Calculated properties

formula & symmetry & case & method & remark & result \\
\hline
α-quartz SiO2(10-10) with 7.6 vicinal silanols per nm² & - & O atom (bonded to O and Si of the surface) of adsorbed atomic O, coverage 0.76 per nm² & HSE06 ΔSCF on r2SCAN+rVV10 geometries & not checked against measurements; at best metastable, as a reacted form is lower; a bond of the surface opens; less sure, as electrons probably drifted into a level that the hole pulls down & oxygen 1s core-electron binding energy shift (ΔCEBE) from O bonded to 2 H in gaseous H$_{2}$O -0.58 eV \\
amorphous mixed oxide of indium, gallium and zinc in the atomic proportions 10:1:1 & - & Ga atom (bonded to 4 O; 3.39 Å from the defect) at interstitial H (charge -1; as H on metal; nearest metals Zn at 1.9 Å, Ga at 2.0 Å, In at 2.1 Å, In at 3.1 Å and In at 3.1 Å) & r²SCAN & not checked against measurements; a learned potential made the glass; usually not the lowest form at this charge; without the cell's charged background, about 0.2 eV higher per unit of positive charge; with the core hole its sign may differ & initial-state chemical shift of the Ga 1s binding energy from its mean in the defect-free film 0.29 eV; initial-state Ga 1s core-level binding energy shift relative to the same atom in the defect-free structure -0.03 eV \\
Ru(0001) with 0.25 ML of O in hcp hollows, (2×2) & - & band of the antisymmetric N-C stretch of CH3 bonded to N (mixed with the rock of CH3 bonded to N; the lower in wavenumber of 2 such; one mode per cell) at the reacting site after the step Hf(NMe2)4 → Hf(NMe2)3* + NMe2*, 1.0 nm² cell & PBEsol & the product may have lower forms & average length of the bonds undergoing the stretching vibration 1.468 Å \\
hafnium oxide & Pca2$_{1}$ & $\mathrm{F_{O}}$-$\mathrm{La_{Hf}}$ complex, charge -1, spin 1/2, on the O site with 3 Hf at a mean 2.10 Å, about C1 symmetry, nucleus: Hf with 7 O at 2.03 to 2.26 Å, 5.74 Å from the atom with the most spin & DD-PBE0 on HSE06 geometries & this charge is never the stable one; the electron may be partly the host's own & ∫(ρ↑ − ρ↓) dV over the atom's Voronoi cell 0.004 electrons \\
rock salt Al0.75Sc0.25N with Zn on 8.33% of the cation sites and Zr on 8.33% of the cation sites & - & stress-free, one quasi-random Al28Sc12Zr4Zn4N48 cell & HSE06 on r2SCAN+rVV10 geometries & this method missed its lab check & calculated energy band gap (counting any defect levels) 1.65 eV \\
amorphous mixed oxide of indium, gallium and zinc in the atomic proportions 3:1:1 & - & O atom (bonded to 2 In, 1 Ga and 1 Zn; 2.95 Å from the defect) at interstitial H (charge +1; as a hydroxyl; nearest metals Zn at 2.4 Å, In at 2.6 Å, In at 2.7 Å, In at 2.8 Å and In at 3.4 Å) & r²SCAN & such values missed their lab check; a learned potential made the glass & ¹⁷O quadrupole coupling constant (C_Q) 2.64 MHz; EFG tensor asymmetry 0.40 \\
amorphous mixed oxide of indium, gallium and zinc in the atomic proportions 1:2:1 & - & Ga atom (bonded to 4 O; 3.18 Å from the defect) at an O vacancy with two H 2.2 and 4.7 Å away (charge +2; as one H on metal and a hydroxyl; the missing O was bonded to 2 In, 1 Ga and 1 Zn; the metals nearest to the vacant site are Zn at 2.0 Å, Ga at 2.1 Å, In at 2.5 Å, In at 2.9 Å and Ga at 3.2 Å) & r²SCAN & not checked against measurements; a learned potential made the glass; without the cell's charged background, about 0.2 eV higher per unit of positive charge; with the core hole its sign may differ & initial-state chemical shift of the Ga 1s binding energy from its mean in the defect-free film 0.31 eV; initial-state Ga 1s core-level binding energy shift relative to the same atom in the defect-free structure 0.06 eV \\
Si-C bond oxidation of Si(OH)F$_{2}$-CH$_{2}$SiH$_{3}$ (cluster model for SiC or SiCO) by aqueous HO$_{2}$⁻ & - & 3 further explicit waters, etchant at 1 mol/L, multistep oxidation & LC-ωPBE-D3(BJ)/SMD//B3LYP-D4 & this method missed its lab check & ΔG of the reactant complex vs. separated reactants (25 °C) -22.1 kJ/mol; ΔG‡(TS1) vs. separated reactants (Si–O formation, 25 °C) 17.5 kJ/mol; ΔG of the adduct intermediate with respect to the separate reactants at 25 °C -15.5 kJ/mol; Gibbs energy of the second transition state relative to the separated reactants (C-O forms, Si-C breaks and O-O breaks, 25 °C) 119.3 kJ/mol; G(product complex) − G(separated reactants) at 25 °C -341.9 kJ/mol \\
elementary step SiCl$_{4}$* → SiCl$_{3}$* + Cl* on the Si-terminated (110) surface of Mo$_{3}$Si at a preadsorbed Si coverage of 5.9 nm⁻² & - & 1.35 nm² cell & harmonic transition-state theory on RPBE//rev-vdW-DF2 & - & log10 of the site-normalized backward rate constant in s⁻¹ at unit coverages, 300 °C 4.3; log10 of the reaction probability per incident gas molecule at 300 °C -18.3 \\
exit-channel complex of the gas-phase SiHI$_{2}$CH$_{3}$ + Al(CH$_{3}$)$_{3}$ → SiI$_{2}$(CH$_{3}$)$_{2}$ + AlH(CH$_{3}$)$_{2}$ ligand exchange & - & singlet & ωB97X-D3(BJ) & - & entropy relative to the separated reactants at 298 K and 1 bar -172.8 J/(mol K); I–Al distance for the extra bond between the two reactants 2.85 Å; MBO of the extra I–Al bond between the two reactants 0.35; sum of Hirshfeld atomic charges Σq over the fragment from reactant 1 0.09 e \\
tantalum carbide & Fm-3m & free-standing (100) nanofilm (thickness 0.45 nm), 2 atomic layers & PBEsol on rescaled r2SCAN geometries & this method missed its lab check on elements' work functions & work function 3.34 eV \\
amorphous mixed oxide of indium, gallium and zinc in the atomic proportions 2:1:3 & - & mean spectrum of 8 random O atoms, defect-free, quenched sample 6, 1 eV broadening, energy scale calibrated to ZnO's measured peak & LAK with a full core hole on r2SCAN geometries & such values missed their lab check; a learned potential made the glass & O K-edge onset energy (σ = 0.25 Mb) 531.81 eV; O K-edge XAS centroid (528–548 eV) 538.37 eV; E$_{peak}$ (O K-edge XAS, peak 1 of 2) 534.1 eV; energy position of oxygen K-edge XANES peak 2 of 2 538.2 eV \\
InP & F-43m & Cu on In's site at the perfect screw dislocation, Burgers vector 1/2⟨110⟩, line along ⟨110⟩, core structure: glide set, reconstructed with a double period, one defect per 16.7 Å of line & r²SCAN & this method missed its lab check in Si & defect–dislocation binding energy at E$_{F}$ = E$_{V}$ + 0.25 eV, positive for attraction 1.57 eV; defect–dislocation binding energy at E$_{F}$ = E$_{V}$ + 0.93 eV, positive for attraction 0.47 eV \\
perovskite-type BaZrO$_{3}$ with 2 Ga on the Zr sublattice and 1 vacancy on the O sublattice per 8 formula units & - & lowest arrangement found, stress-free, space group Amm2 & PBEsol & not checked against measurements & ω$_{min}$ of the optical phonons at Γ (39-atom cell, nonanalytic term excluded) 45 cm^-1; frequency of the hardest optical Γ mode in the 39-atom cell with no LO-TO correction 808 cm^-1 \\
vapor-phase conversion of Ta(CH$_{3}$)$_{4}$Cl and Al(CH$_{3}$)$_{3}$ into Ta(CH$_{3}$)$_{5}$ and Al(CH$_{3}$)$_{2}$Cl by exchange of ligands & - & - & collision-limit rate theory on r2SCAN-D4//ωB97X-D3(BJ) & not checked against measurements; no saddle was found, and the real rate may be far lower & upper bound on log10 k$_{HPL}$ at 100 °C (k in cm³/molecule/s) -11.7; upper bound on log10 k$_{HPL}$ at 200 °C (k in cm³/molecule/s) -11.1; upper bound on log10 k$_{HPL}$ at 300 °C (k in cm³/molecule/s) -10.7; upper bound on log10 k$_{HPL}$ at 400 °C (k in cm³/molecule/s) -10.5 \\
adsorbate-free Cu(111) & - & Sb atom (in H2Sb; bonded to 2 H, and to 3 Cu of the surface) of reacted SbH3 (split into H2Sb (on Cu) and H (on Cu)), coverage 1.14 per nm² & PBEsol ΔSCF on r2SCAN+rVV10 geometries & its lab check passed, but had no case like this; its calibration, in a metal, may not carry over; other products may be lower & Sb 3d5/2 BE (vs. E$_{F}$, one-point calibration to experiment) 528.17 eV \\
SiH$_{2}$OC(CF$_{3}$)(CHC(CF$_{3}$)(O)) on Rh(100) & - & - & rev-vdW-DF2 & some starts fell apart, so it may be short-lived & minimum bond length from adsorbed-species oxygen to surface rhodium 2.01 Å; minimum bond length from adsorbed-species carbon to surface rhodium 2.08 Å; minimum bond length from adsorbed-species silicon to surface rhodium 2.34 Å; longest O-C bond length in the adsorbate 1.39 Å; maximum C-C bond length within the adsorbate 1.54 Å; O–Si bond distance in the adsorbate 1.77 Å \\
interstitial C near the interface between nitrided SiO$_{2}$ and the polar faces of 4H-SiC & - & 0.6 Å into the amorphous SiO2 from interface 2, the C face, (000-1), of 4H-SiC against nitrided SiO2, bonded to 1 C + 3 Si at charge +2, bonded to 1 C + 2 Si at charge -4 & r²SCAN & one site in one model; one charge is only metastable; includes a wider rearrangement of the stack; its rebonding leaves an atom further out short of a bond; the defect moves or rebonds away from this site; the same calculation in HSE06 missed its lab check & thermodynamic transition level ε(-1/-2) relative to the 4H-SiC valence band maximum 3.01 eV \\
a single Hf adatom on Al(111) & - & - & transition-state theory on PBEsol with r2SCAN+rVV10's prefactor & the same calculation in r2SCAN+rVV10 missed its lab check on barriers; only a scale, as the barrier is under 3 kT & single-path hopping rate in the most favourable direction at 250 °C 1.3e+11 s⁻¹; single-path hopping rate in the most favourable direction at 400 °C 2.1e+11 s⁻¹ \\
ligand exchange reaction [Ba(H$_{2}$O)$_{9}$]²⁺ + NH$_{3}$ → [Ba(NH$_{3}$)(H$_{2}$O)$_{8}$]²⁺ + H$_{2}$O in water & - & - & PBE0-D3(BJ)/SMD//B3LYP-D4 with no outer waters & the same calculation in ωB97M-V/SMD missed its lab check; the method's mean absolute error on like measurements is 10.0 log units & lg K for complex formation at 25 °C 0.3 \\
niobium & Im-3m & substitutional Bi on the Nb site at the 1/2⟨111⟩ edge dislocation, Burgers vector 1/2⟨111⟩, line along ⟨112⟩, glide plane (110), one defect per 8.0 Å of line & PBEsol & - & Bi nearest-neighbour distance in bulk 2.94 Å; q_Löwdin(Bi), bulk -0.08 e \\
amorphous InZnO_x (In/Zn = 1/5) & - & O atom (bonded to 4 Zn; 3.44 Å from the defect) at interstitial H (charge +1; as a hydroxyl; nearest metals Zn at 2.2 Å, Zn at 2.4 Å, Zn at 2.4 Å, Zn at 2.7 Å and In at 2.7 Å) & HSE06 on r2SCAN geometries & such values missed their lab check; a learned potential made the glass; includes a lasting rearrangement of the glass & ¹⁷O quadrupole coupling constant (C_Q) -2.98 MHz \\
gas-phase oxidative addition Rh(EtCp)(CO) + PH3 → RhH(EtCp)(PH2)(CO) & - & - & ωB97X-D3(BJ) & - & ΔS$_{r}$(T = 298 K, P = 1 bar) -167.1 J/(mol K); zero-point energy correction to the reaction enthalpy 12.0 kJ/mol \\
adsorbate-free Co(0001) & - & surface Co atom (bonded to H and 9 Co, and to C of the adsorbate; level with the adsorbate-free surface's top heavy atom; one of 2 alike) beside intact adsorbed (benzene)(1,3-cyclohexadiene)ruthenium, coverage 1.19 per nm² & r2SCAN on r2SCAN+rVV10 geometries & partly dissociated, with a bond stretched by over 18% & Bader charge on Co in the ground state 0.07 e; final-state Bader charge of Co, including the core-hole charge -0.04 e; ground-state spin moment localized on Co 1.72 μB; Co atomic spin moment (core-hole state) 0.45 μB \\
outward diffusion of Cl at the Al-terminated Al3Ti(110) surface & - & 1.4 Cl atoms/nm², from its most stable site 2.15 to 5 Å deep to that on the surface & RPBE on rescaled rev-vdW-DF2 geometries & not checked against measurements; metastable, as a structure with a displaced host atom lies over 1 eV lower; the saddle leads to a state with a displaced host atom; not the effective barrier, as the route passes a lower minimum that would trap the atom & saddle-point energy relative to the initial site, ZPE not included 0.02 eV \\
Pd_3 cluster on a 1T-HfS$_{2}$ monolayer & - & lowest flat-lying form & r2SCAN+rVV10 & - & r$_{min}$(Pd-Pd) within the cluster 2.74 Å; nearest-neighbour distance to surface S 2.34 Å; Bader charge transfer from the cluster to the support (positive when the cluster loses electrons) 0.02 e; Hirshfeld-partitioned net spin moment on the supported cluster 0.0 μB; metal–support adhesion energy of the whole cluster, with the free cluster held in its adsorbed shape (positive if bound) 7.53 eV \\
amorphous InGaZnO$_{4}$ with 6.9 OH/nm² & - & band of the Zn-O stretch of O bonded to two Ga and two Zn (mixed with the Zn-C stretch of CH2 bonded to C and Zn; one mode per cell) at the reacting site before the step O-H* + O-ZnEt* → (O)2Zn* + C2H6 (earlier: ZnEt2 binds at O-H and loses Et as C2H6), 1.2 nm² cell & rev-vdW-DF2 & not checked against measurements; one small patch, and a learned potential made the glass & infrared intensity per cell for polarization perpendicular to the surface 4.8 km/mol \\
Rh atom added to borophosphosilicate glass (3 B : 2 P : 14 Si) & - & Fermi level at mid-gap & PBEsol on r2SCAN geometries & not checked against measurements; the glass is a bond-switching model & most stable charge state 0.00 e \\
an N vacancy with added 2 F near the interface of Si3N4 on the polar faces of GaN & - & 1.4 Å into the GaN from interface 1, the Ga face, (0001), of GaN against Si3N4 & HISS & one site in one model; the defect moves or rebonds away from this site; not checked against measurements & passivation energy ΔE$_{pass}$ w.r.t. molecular F$_{2}$ at E$_{F}$ − E$_{VBM}$ = E$_{g}$/2 in GaN (< 0 if exothermic) -7.70 eV; passivation reaction energy (negative if exothermic) from 2 HF, releasing H2 (Fermi level at mid-gap of GaN) -1.62 eV \\
short-circuited IrAl(001)/wz-Ga$_{0.67}$Sc$_{0.33}$N(0001)/IrAl(001) heterostructure with each electrode terminated by its Ir plane & - & 8 cation planes thick, ordered alloy with zigzag chains of the rarer cation, CsCl-type IrAl strained to fit the film, abrupt single-domain model & PBEsol on r2SCAN+rVV10 geometries & the same calculation in r2SCAN+rVV10 missed its lab check; includes any change in the interface's bonding & electron barrier with polarization pointing away from the electrode minus that with it pointing toward the electrode 0.18 eV \\
carbon & Fd-3m & $\mathrm{N_{C}}$-$\mathrm{H_{i}}$ complex, charge +1, C3v symmetry, local vibrational mode: the only one, mainly a stretch of N-H & r²SCAN & - & fractional contribution of the defect's hydrogen atom to the kinetic energy of the mode 0.97; angular deviation from ⟨111⟩ of the motion of the hydrogen atom in the defect 0 ° \\
antiferrodistortive strontium titanate & - & point defect $\mathrm{Os_{Ti}}$, charge +3, spin 1/2, about C1 symmetry, nucleus: O with 2 Ti at 1.89 to 2.02 Å and 4 Sr at 2.74 to 2.78 Å, 4.35 Å from the atom with the most spin & PBEsol on HSE06 geometries & some of the distortion may be the host's own & isotropic hyperfine parameter a for ¹⁷O -1.05 MHz; uniaxial hyperfine constant b of the oxygen-17 nucleus (A∥ = a + 2b) -1.61 MHz; nuclear quadrupole coupling constant of ¹⁷O -0.48 MHz; ∫(ρ↑ − ρ↓) dV over the atom's Voronoi cell 0.010 electrons \\